First-principles data

We ran DFT-r2SCAN on SnInCu₆ [Pmm2, No. 25] and found that its formation energy is 0.30 eV/atom.

We ran DFT-PBE on Co₁₃Mn₆Tm₅C₆ [P6/mmm, No. 191] and found that its formation energy is -0.14 eV/atom.